According to HSE06, Sb substituting for Cu in 2H-YCuO2 [P63/mmc] (1 in 8) (remark: doubtful: it includes the strain energy of another functional's geometry) has a substitution energy E_sub of 2.3 eV.